Computed values

Calculations on O2Pb [Fm-3m] with r2SCAN meta-GGA yield a near-Fermi-level density of states (DOS, window half-width ≈ 0.2 eV) of 0.256 states/eV per atom and a Fermi velocity averaged over the Fermi surface of 2.119 10⁵ m/s.
With vdW-DF3-opt1, we obtain for ordered Zr0.25Ti0.75Si0.75Ge0.25 [Pm] a near-Fermi-level density of states (DOS, window half-width ≈ 0.2 eV) of 0.390 states/eV per atom.